We ran r²SCAN on Ba2BiAlO6 [#166] and found that its G-modulus is 45 GPa and its Young's modulus (Y) is 119 GPa.
We ran r²SCAN on BeGeN2 [#55] and found that its G-modulus is 151 GPa and its Young's modulus (Y) is 365 GPa.
When CoNi2Cu4 [#166] is calculated with r²SCAN, the G-modulus is 74 GPa and the Young's modulus (Y) is 197 GPa.
We ran r²SCAN on CdSnSe2 [#62] and found that its G-modulus is 16 GPa and its Young's modulus (Y) is 40 GPa.
We ran r²SCAN on Sr12GeAs3N4 [Im-3] and found that its G-modulus is 31 GPa and its Young's modulus (Y) is 78 GPa.
We ran r²SCAN on Hf3PtB4 [#187] and found that its G-modulus is 120 GPa and its Young's modulus (Y) is 306 GPa.
When CuNiVO4 [#91] is calculated with r2SCAN+U, the G-modulus is 50 GPa and the Young's modulus (Y) is 137 GPa.
When AlW6N9 [#193] is calculated with r²SCAN, the G-modulus is 148 GPa and the Young's modulus (Y) is 374 GPa.